Simulation summary

1. OsMgO4 (Cmmm), (010) surface plane, 9.7-Å-thick slab: MS-B86bl work function 5.7 eV
2. FeAsO4 (Pmn21), (100) surface, 5.8 Å film: DFT (PBEsol) (remark: not the ground state) E_vac − E_VBM 6.7 eV
3. Sn2Ni3Sb (Cmcm), (110) surface plane, 11.8-Å-thick slab: BEEF-vdW DOS within ~0.2 eV of EF 0.582 states/eV per atom
4. WC-type RuB, vanadium incorporated on the ruthenium sublattice, sublattice concentration 1/18: MS-PBEl (remark: doubtful: it includes the strain energy of another functional's geometry) substitution energy 0.8 eV
5. Al2In4NP5 (Pm), Si_P defect (site 4 of 5), sublattice concentration 1/10: SCAN+rVV10 (remark: doubtful: the moment doesn't fit the electron count, so bands are partly filled on this k-mesh) total spin moment per cell 0.704 μ_B, largest atomic spin magnetic moment 0.126 μ_B
6. delafossite YCuO2 (R-3m), Ca substituting for Y, 1 in 7: optB86b-vdW (remark: doubtful: the moment doesn't fit the electron count, so bands are partly filled on this k-mesh) total spin moment per cell 0.567 μ_B, largest atomic spin magnetic moment 0.065 μ_B
7. Hf4CN3 (P-3m1), (10-10) surface plane, 13.6-Å-thick slab: rev-vdW-DF2 calculated bandgap energy 0.0 eV
8. HfCu2Se3 (C2/m), (110) surface plane, 3.7-Å-thick slab: HLE16 calculated bandgap energy 1.6 eV
9. CoIn3Au2Ni10 (Pmmm): DFT (PBEsol) B0 180 GPa
10. GaZn7Ca2 (P-4m2), Au_Zn defect (site 2 of 5), 7.14% Au substitution: DFT (LDA) DOS within ~0.4 eV of EF 0.387 states/eV per atom
11. PdMg3Ca2 (R-3m), Zn_Mg defect, 8.33% Zn substitution: DFT (r2SCAN) DOS within ~0.4 eV of EF 0.584 states/eV per atom
12. Co2LaP2 (P4/nmm): PET-OMat-S (machine-learned potential) average volume per atom 15 Å³/atom